DFT results

At the transition-state theory on r2SCAN+rVV10 level, the reaction O-H* + HfCpCl3 → O-Hf(C5H5)Cl2* + HCl (HfCpCl3 = trichloro(cyclopentadienyl)hafnium) on a-SiO₂ with a surface OH coverage of 4.1 per nm² (lateral cell area 1.45 nm², under 10 Pa of gas) (remark: this method missed its lab check on sticking probabilities; a lower path may exist; one patch of a glass that a learned potential made; the slab has a lower form) shows an Arrhenius activation energy referenced to the adsorbed state at 250 °C of 0.58 eV, a log10 A (s⁻¹), reaction from the adsorbed state, 250 °C of 12.6, a log10 of the rate constant from the adsorbed state in s⁻¹ at 250 °C of 7.1, a decadic logarithm of the reverse reaction rate constant, k in s⁻¹, at 250 °C of 8.1 and a log10 of the fraction of impinging molecules that react at 250 °C of -2.2.